First-principles data

Zr2TiC3 (I4/mmm), neutral H interstitial (H_i), 30-atom cell, from the pure elements / HSE (remark: doubtful: it includes the strain energy of another functional's geometry) / formation energy: 0.39 eV
Mg2InVO6 (R3), neutral In vacancy, 40-atom cell, from the pure elements / GGA-PBEsol / formation energy: 7.11 eV
Cs3MnH5 (I4/mcm), neutral Mn monovacancy (V_Mn), 36-atom cell, from the pure elements / GGA-PBEsol / formation energy: 3.38 eV
TlO3Cl (R3m), neutral Cl-on-Tl antisite defect (Cl_Tl), 35-atom cell, from the pure elements / HSE (remark: doubtful: it includes the strain energy of another functional's geometry) / formation energy: 4.81 eV
W3Mo3RuIr (R3), neutral Ir monovacancy (V_Ir), 32-atom cell, from the pure elements / r²SCAN / formation energy: 3.85 eV
PdAg2F5 (P-1), neutral Pd vacancy, 32-atom cell, from the pure elements / r²SCAN (remark: doubtful) / formation energy: 2.46 eV
ordered In0.2Al0.8As0.8Sb0.2 (R3m), neutral As-on-Sb antisite defect (As_Sb), 40-atom cell, from the pure elements / GGA-PBEsol / formation energy: -0.75 eV
RhZn7 (Fm-3m), neutral Rh-on-Zn antisite defect (Rh_Zn) (next to 12 Zn), 32-atom cell, Rh-rich / vdW-DF-cx (remark: doubtful: it includes the strain energy of another functional's geometry) / formation energy: -1.45 eV